With LAK on r2SCAN geometries, we obtain for an O atom (neighbours Ga at 1.86 Å (which has 5 O), Ga at 1.91 Å (4 O), Ga at 1.97 Å (6 O); 2.93 Å from the defect) at an O vacancy with one H 3.3 Å away (charge 0; as H on metal; the missing O was bonded to 3 Ga; the metals nearest to the vacant site are Ga at 1.4 Å, Ga at 1.8 Å, Ga at 2.2 Å, Ga at 3.2 Å and Ga at 3.6 Å) in indium gallium oxide (amorphous, 1 In per 5 Ga) (remark: not checked against measurements; a learned potential made the glass; this form is never the stable one in HSE06) a ¹⁷O isotropic hfcc of -44.2 MHz, a smallest-magnitude principal component of the oxygen-17 hyperfine interaction of -31.7 MHz, an intermediate-magnitude principal value of the ¹⁷O hyperfine tensor of -31.9 MHz and a largest-magnitude principal value of the ¹⁷O hyperfine tensor of -69.1 MHz.

Calculations on an O atom (neighbours Ga at 1.87 Å (which has 3 O), Ga at 1.95 Å (5 O), Ga at 1.95 Å (4 O); 1.91 Å from the defect) at an O vacancy with one H 3.0 Å away (charge 0; as H on metal; the missing O was bonded to 3 Ga; the metals nearest to the vacant site are Ga at 1.2 Å, Ga at 1.8 Å, Ga at 2.5 Å, Ga at 3.1 Å and Ga at 3.2 Å) in am-Ga2O3 with LAK on r2SCAN geometries (remark: not checked against measurements; a learned potential made the glass; this form is never the stable one in HSE06) yield a ¹⁷O isotropic hfcc of -38.8 MHz, a smallest-magnitude principal component of the oxygen-17 hyperfine interaction of -24.0 MHz, an intermediate-magnitude principal value of the ¹⁷O hyperfine tensor of -24.5 MHz and a largest-magnitude principal value of the ¹⁷O hyperfine tensor of -67.9 MHz.

With r2SCAN, we obtain for an O atom (neighbours Ga at 1.86 Å (which has 4 O), In at 2.10 Å (4 O), In at 2.12 Å (5 O); 2.66 Å from the defect) at an O vacancy holding one H (charge 0; as H on metal; the missing O was bonded to 1 In, 1 Ga and 1 Zn; nearest metals Ga at 1.7 Å, Zn at 2.2 Å, In at 2.3 Å, Ga at 2.8 Å and Ga at 3.3 Å) in low-density a-InGaZnO4 model with ρ = 5.53 g·cm⁻³ (remark: not checked against measurements; a learned potential made the glass; it may ionize in a larger cell; this form is never the stable one in HSE06) a ¹⁷O isotropic hfcc of -83.0 MHz, a smallest-magnitude principal component of the oxygen-17 hyperfine interaction of -71.0 MHz, an intermediate-magnitude principal value of the ¹⁷O hyperfine tensor of -71.0 MHz and a largest-magnitude principal value of the ¹⁷O hyperfine tensor of -105 MHz.

With HSE06 on r2SCAN geometries, we obtain for an O atom (neighbours Ga at 1.91 Å (which has 3 O), Zn at 1.93 Å (4 O), Zn at 2.00 Å (4 O), Zn at 2.00 Å (4 O); 3.81 Å from the defect) at an O vacancy holding one H (charge 0; as H on metal; the missing O was bonded to 1 In, 1 Ga and 1 Zn; nearest metals Ga at 2.1 Å, Zn at 2.2 Å, In at 2.2 Å, Zn at 3.3 Å and Zn at 3.5 Å) in amorphous In-Ga-Zn oxide (In:Ga:Zn = 1:3:6) (remark: not checked against measurements; a learned potential made the glass; it may ionize in a larger cell; this form is never the stable one in HSE06) a ¹⁷O isotropic hfcc of -80.6 MHz, a smallest-magnitude principal component of the oxygen-17 hyperfine interaction of -70.7 MHz, an intermediate-magnitude principal value of the ¹⁷O hyperfine tensor of -71.1 MHz and a largest-magnitude principal value of the ¹⁷O hyperfine tensor of -99.9 MHz.

Calculations on an O atom (neighbours Ga at 1.83 Å (which has 3 O), Zn at 1.95 Å (4 O), Zn at 2.09 Å (4 O), In at 2.39 Å (5 O); 2.63 Å from the defect) at an O vacancy with one H 4.0 Å away (charge 0; as H on metal; the missing O was bonded to 2 In and 2 Zn; the metals nearest to the vacant site are Ga at 1.8 Å, In at 2.0 Å, Zn at 2.1 Å, Zn at 2.8 Å and Zn at 3.3 Å) in amorphous In-Ga-Zn-O (In:Ga:Zn = 1:1:2) with HSE06 on r2SCAN geometries (remark: not checked against measurements; a learned potential made the glass; this form is never the stable one in HSE06) yield a ¹⁷O isotropic hfcc of -72.0 MHz, a smallest-magnitude principal component of the oxygen-17 hyperfine interaction of -51.0 MHz, an intermediate-magnitude principal value of the ¹⁷O hyperfine tensor of -52.0 MHz and a largest-magnitude principal value of the ¹⁷O hyperfine tensor of -112 MHz.

Calculations on an O atom (neighbours Ga at 1.86 Å (which has 3 O), In at 2.08 Å (4 O), In at 2.15 Å (5 O); 2.6 Å from the defect) at an O vacancy holding one H (charge 0; as H on metal; the missing O was bonded to 1 In and 2 Ga; nearest metals Ga at 1.7 Å, In at 2.2 Å, Ga at 2.8 Å, Ga at 2.8 Å and Ga at 3.3 Å) in amorphous In-Ga-Zn-O (In:Ga:Zn = 1:3:2) with HSE06 on r2SCAN geometries (remark: not checked against measurements; a learned potential made the glass; this form is never the stable one in HSE06) yield a ¹⁷O isotropic hfcc of -50.3 MHz, a smallest-magnitude principal component of the oxygen-17 hyperfine interaction of -37.2 MHz, an intermediate-magnitude principal value of the ¹⁷O hyperfine tensor of -37.7 MHz and a largest-magnitude principal value of the ¹⁷O hyperfine tensor of -76.1 MHz.

Calculations on an O atom (neighbours Ga at 1.87 Å (which has 4 O), Ga at 1.89 Å (4 O), Ga at 1.92 Å (3 O); 3.18 Å from the defect) at an O vacancy holding one H (charge 0; as H on metal; the missing O was bonded to 2 Ga and 1 Zn; nearest metals Ga at 1.8 Å, Ga at 2.0 Å, Zn at 2.4 Å, Ga at 3.6 Å and Ga at 3.6 Å) in gallium zinc oxide (amorphous, 2 Ga per 1 Zn) with r2SCAN (remark: not checked against measurements; a learned potential made the glass; it may ionize in a larger cell; this form is never the stable one in HSE06) yield a ¹⁷O isotropic hfcc of -95.0 MHz, a smallest-magnitude principal component of the oxygen-17 hyperfine interaction of -87.0 MHz, an intermediate-magnitude principal value of the ¹⁷O hyperfine tensor of -88.0 MHz and a largest-magnitude principal value of the ¹⁷O hyperfine tensor of -109 MHz.

Calculations on an O atom (neighbours Ga at 1.90 Å (which has 3 O), Ga at 1.90 Å (4 O), In at 2.18 Å (5 O), In at 2.53 Å (6 O); 3.23 Å from the defect) at an O vacancy with one H 3.4 Å away (charge 0; as H on metal; the missing O was bonded to 1 Ga and 3 Zn; the metals nearest to the vacant site are Zn at 1.7 Å, Ga at 1.8 Å, Zn at 2.0 Å, In at 3.2 Å and Ga at 3.5 Å) in amorphous In-Ga-Zn-O (In:Ga:Zn = 3:2:1) with r2SCAN (remark: not checked against measurements; a learned potential made the glass; this form is never the stable one in HSE06) yield a ¹⁷O isotropic hfcc of -35.4 MHz, a smallest-magnitude principal component of the oxygen-17 hyperfine interaction of -22.8 MHz, an intermediate-magnitude principal value of the ¹⁷O hyperfine tensor of -22.8 MHz and a largest-magnitude principal value of the ¹⁷O hyperfine tensor of -60.6 MHz.